First-principles data

crystal  system  functional  remark  Gibbs free energy of the second transition state (H transfer) relative to the separated reactants at 25 °C [kJ/mol]
H3PO4-assisted hydrolysis of the Si–N bond in the SiCN cluster model Si(OH)3-NHSi(CH3)3 in aqueous solution  extra explicit waters: 3, etchant: 1 M, mechanism: associative  LC-ωPBE-D3(BJ)/SMD//B3LYP-D4  this method missed its lab check; in ωB97M-V/SMD it lies below a neighboring minimum, so is no barrier from that side  11.7